rev-vdW-DF2 gives CoH(PF3)3 on the Co/Si-terminated (110) surface of CoSi2 a shortest Co-Si distance (adsorbate Co, surface Si) of 2.29 Å, a d_min(Co_ads-Co_surf) of 2.54 Å, a shortest P-Co distance (adsorbate P, surface Co) of 2.13 Å, a shortest H-Co distance (adsorbate H, surface Co) of 1.66 Å, a longest cobalt-phosphorus bond length in the adsorbate of 2.79 Å and a longest fluorine-phosphorus bond length in the adsorbate of 1.61 Å.